Calculated properties

tetragonal CuZn2GaS4 [I-4] by DFT-r2SCAN => electronic permittivity 6.26, lowest optical vibration at Γ 89 cm⁻¹, highest vibration at Γ, with the longitudinal shift 374 cm⁻¹, mean frequency of the polar vibrations 263 cm⁻¹
CsCl-type LaCd [Pm-3m] by DFT-r2SCAN => net moment 0.22 μB per atom
beta-Ga2Se3 [Cc] by an optimally tuned hybrid (PBE-based, with a spin-orbit correction) => calculated excess of the least direct gap over the band gap, by the optimally tuned hybrid 0.00 eV
monoclinic InSbSe4 [P2/m] by vdW-DF3-opt2 => net moment 0.00 μB per atom
rhombohedral Pb2SeI2 [R-3m] by HSE06+D3 => calculated band gap 1.76 eV
monoclinic CaFeTeO6 [C2] by r²SCAN+U => volume 12.7 Å³ per atom
triclinic InSe3 [P1] by rev-vdW-DF2 => density 5.06 g/cm³, energy above competing phases 57 meV/atom
tetragonal Ga2SiTe [I-42d], temperature: 300, bands: hse06, carriers: electrons, doping: 19 by strained cells' levels (r²SCAN, without spin-orbit coupling) => electrons' deformation potential 2.3 eV